ZrTiSi (space group Pnma) by r2SCAN meta-GGA (remark: the magnetic order is undecided) -> maximum magnetic moment on an individual atom 0.68 μ_B, μ_0M_s 0.22 T, magnitude of the spin polarization at the Fermi level 4 %, energy gain of the FM state over the most stable alternative spin configuration 1 meV per magnetic atom